DFT results

Calculations on ordered ZrSe<sub>0.5</sub>Te<sub>0.25</sub>S<sub>1.25</sub> in Cm with LAK (remark: doubtful: it includes the strain energy of another functional's geometry) yield an enthalpy of mixing ΔH<sub>mix</sub> from the Pm end members Zr<sub>2</sub>SeTe<sub>3</sub> and Zr<sub>2</sub>SeS<sub>3</sub> of 7.664 meV per atom.